{"compound": "Ca2MgAg3Al4", "space_group": "No. 115", "method": "r²SCAN", "hyperbolic bandwidth [eV]": 0.00, "average interband contribution to Im(ε) in the 800–2500 nm range": 24}
{"compound": "SrYCu10", "space_group": "No. 47", "method": "r²SCAN", "hyperbolic bandwidth [eV]": 0.00, "average interband contribution to Im(ε) in the 800–2500 nm range": 35}
{"compound": "Ba2Zn3Al", "space_group": "Cm", "method": "r²SCAN", "hyperbolic bandwidth [eV]": 0.00, "average interband contribution to Im(ε) in the 800–2500 nm range": 35}
{"compound": "NiPd2", "space_group": "No. 139", "method": "r²SCAN", "hyperbolic bandwidth [eV]": 0.00, "average interband contribution to Im(ε) in the 800–2500 nm range": 39}